Simulation summary

trigonal Lu2AgCuS4 [No. 156] by r²SCAN -> calculated smallest direct gap 2.26 eV
rhombohedral RbSiH2F3 [No. 160] by HSE -> calculated smallest direct gap 7.83 eV
Ca6RuO8 [Fm-3m] by HSE -> calculated smallest direct gap 2.15 eV
rhombohedral Mn11Sb2O14 [No. 166] by r2SCAN+U -> calculated smallest direct gap 1.44 eV
NaAgCO3 [Ibca] by r²SCAN -> calculated smallest direct gap 2.40 eV
rhombohedral Sr3GeN3 [No. 148] by HSE -> calculated smallest direct gap 1.17 eV, calculated E_g (with SOC) 0.79 eV
triclinic Fe8SnSe18 [No. 2] by HSE -> calculated smallest direct gap 0.83 eV
tetragonal ordered BeGe0.5Si0.5N2 [No. 121] by r²SCAN -> calculated smallest direct gap 3.86 eV